Simulation summary

[PET-MAD-S 1.6 (machine-learned potential)] Al3S4 (space group Fd-3m, #227) (remark: without LO-TO splitting): highest zone-center phonon frequency = 406 cm⁻¹
[DFT-PBE] Na2Be3S4 (space group P-6m2, #187): mean electron effective mass = 0.57 electron masses
[GFN1-xTB (tight binding)] ordered Si0.5Ge0.5 (space group R-3m, #166), uniaxial strain ∥ [0001]: +0.5%: energy relative to the unstrained cell = 0.229 meV/atom, uniaxial stress, positive in tension = 0.589 GPa
[SevenNet-l3i5+D3(BJ) (machine-learned potential)] ordered BiSbSe1.5Te1.5 (space group R3m, #160), uniaxial strain ∥ [1-100]: -2%: energy relative to the unstrained cell = 1.360 meV/atom, uniaxial stress, positive in tension = -0.721 GPa